Ti$_3$Sc$_4$O$_{12}$ (P$\bar{1}$, triclinic)
functional: HSE06
calculated band-gap energy: 4.53 eV

Zn(OH)$_2$·H$_2$O (P31c, trigonal)
functional: HSE06
calculated band-gap energy: 5.39 eV

MnReTa$_2$ (Fm$\bar{3}$m, cubic)
functional: r2SCAN
calculated band-gap energy: 0.00 eV

LiBiO2 (P21/c)
functional: HSE06
calculated band-gap energy: 3.36 eV

Mo$_2$CF$_2$ (P$\bar{3}$m1, trigonal)
functional: HSE06
calculated band-gap energy: 1.87 eV

Mg4CuAg3Sb4 (I-4c2)
functional: HSE06
calculated band-gap energy: 0.24 eV

AuBTe2 (I-42d)
functional: HSE06+D3
calculated band-gap energy: 1.55 eV

RuBiF$_6$ (R$\bar{3}$, rhombohedral)
functional: HSE06
calculated band-gap energy: 2.65 eV

Zr$_5$Al$_2$O$_{13}$ (P2/m, monoclinic)
functional: r²SCANh
calculated band-gap energy: 4.76 eV

alpha-samarium metaborate
functional: HSE06
remark: 4f levels left out
calculated band-gap energy: 7.45 eV

Al$_3$Mo$_4$Ge$_5$ (P1, triclinic)
functional: revTPSS
calculated band-gap energy: 0.00 eV

Rb3AsTe3 (C2/c)
functional: HSE06
calculated band-gap energy: 1.26 eV

β-MoSi2 (P6222)
functional: r2SCAN
calculated band-gap energy: 0.16 eV

In$_2$SeS (Cc, monoclinic)
functional: HSE06
calculated band-gap energy: 2.04 eV

TlCuCd2Sb2Se6 (I-42m)
functional: HSE06
calculated band-gap energy: 1.70 eV

AlMgLiNaBTe$_5$ (C222$_1$, orthorhombic)
functional: B3LYP
calculated band-gap energy: 3.30 eV

Hf$_4$PbSr$_3$Ge$_4$O$_{20}$ (P$\bar{1}$, triclinic)
functional: r2SCAN
calculated band-gap energy: 4.27 eV

Tl3Er7In6O24 (R-3)
functional: HSE06
remark: 4f levels left out
calculated band-gap energy: 2.65 eV

Co$_4$Sb$_9$As$_3$ (R3, rhombohedral)
functional: HSE06
calculated band-gap energy: 0.68 eV

TaAg$_3$Se$_4$ (P$\bar{4}$3m, cubic)
functional: HSE06
calculated band-gap energy: 2.50 eV

WMo3Se8 (P63/mmc)
functional: HSE06+D3
calculated band-gap energy: 1.15 eV

Sn$_4$La$_8$O$_3$ (P4mm, tetragonal)
functional: r2SCAN
calculated band-gap energy: 0.00 eV

LiNa$_5$B$_6$O$_{12}$ (C2, monoclinic)
functional: HSE06
calculated band-gap energy: 6.04 eV

BaTe2O4F2·H2O (C2/c)
functional: r²SCAN+rVV10
calculated band-gap energy: 4.20 eV